DFT results

We ran LDA on WO3 (P-42_1m, tetragonal) ((001) biaxial strain, ε = +2%) and found that its electron effective mass m* is 0.46 m0. Measurements on unstrained WO3 (P21/c) find an electron mass of 0.9 m_e (298 K, approximate value). We ran PBEsol on Na2ZnSnO4 (C2221) and found that its electron effective mass m* is 0.32 m0. We ran LDA (VWN) on zinc-blende ZnSe (F-43m, cubic) ((001) biaxial strain, ε = +1.2%) and found that its electron effective mass m* is 0.08 m0. Measurements on unstrained ZnSe (F-43m) find an electron mass of 0.14 m_e (298 K). When a two-dimensional (2D) nanosheet of InS (-1.2% uniaxial strain along the shortest lattice vector) is calculated with AM05, the electron effective mass m* is 0.24 m0. When beta-quartz SiO2 ((11-20) biaxial strain, ε = +1%) is calculated with PBE+D3(BJ), the electron effective mass m* is 0.53 m0. Experiment gives SiO2 (amorphous) an electron mass of 0.5 m_e (film, tunnelling effective mass, thermally grown thin oxide, Fowler-Nordheim tunnelling). When Sn3GeSi2N8 (Pm, monoclinic) (+1.5% uniaxial deformation along [010]) is calculated with PBE, the electron effective mass m* is 0.23 m0. We ran PBEsol on SrCaZr2O6 (P4/mmm) and found that its electron effective mass m* is 0.49 m0. We ran revPBE on Al4SbAs2P (P-42m, tetragonal) and found that its electron effective mass m* is 0.18 m0. We ran r2SCAN+rVV10 on SnGeSi2O8 (C2, monoclinic) and found that its electron effective mass m* is 0.54 m0. When SnGe3SSe3 (Pm, monoclinic) (+1.5% uniaxial deformation along [001]) is calculated with rev-vdW-DF2, the electron effective mass m* is 0.24 m0. When ScAlSb2 (P3m1, trigonal) is calculated with PBE, the electron effective mass m* is 0.86 m0. When CaZnO2 (R-3m) is calculated with PBEsol, the electron effective mass m* is 0.31 m0. When MgCd2Zn2S5 (R3m, rhombohedral) (at 2 GPa) is calculated with mBJ, the electron effective mass m* is 0.29 m0. We ran PBEsol on ferroelectric LiNbO3 (R3c) (+3% biaxial strain in the (11-20) plane, other dimensions held) and found that its electron effective mass m* is 1.27 m0. When Sb3B4N7 (Cm) (at 2 GPa) is calculated with r2SCAN+rVV10 (remark: doubtful: the gap is so narrow that the bands may be inverted), the electron effective mass m* is 0.25 m0. When KInP2S7 (C2) (+3% biaxial strain in the (010) plane) is calculated with RPBE+D3, the electron effective mass m* is 1.13 m0. We ran vdW-DF-cx on ordered Mg0.4Zn0.6O (R3m, rhombohedral) (-1% uniaxial deformation along [0001]) and found that its electron effective mass m* is 0.22 m0. When ordered Al0.75In0.25N (Pm-3m, cubic) (at 3 GPa) is calculated with LDA, the electron effective mass m* is 0.36 m0. We ran GLLB-SC on ScAl2N3 (Cm, monoclinic) and found that its electron effective mass m* is 0.33 m0. We ran PBEsol on Mg5ZnO6 (Cm, monoclinic) and found that its electron effective mass m* is 0.32 m0. When InGa3Se2S2 (P3m1, trigonal) (+1% uniaxial deformation along [11-20]) is calculated with PBE+D3(BJ), the electron effective mass m* is 0.14 m0. When SrZnS2 (R-3m, rhombohedral) is calculated with PBE, the electron effective mass m* is 0.19 m0. We ran GFN1-xTB (tight binding) on B4N3P (R-3m, rhombohedral) (shear strain of +4.5% between the [1-100] and [11-20] directions) and found that its electron effective mass m* is 1.05 m0. We ran BLYP on Ba2ZnTeO6 (Fm-3m, cubic) (+2% equibiaxial strain in (001), other strain components zero) and found that its electron effective mass m* is 0.17 m0.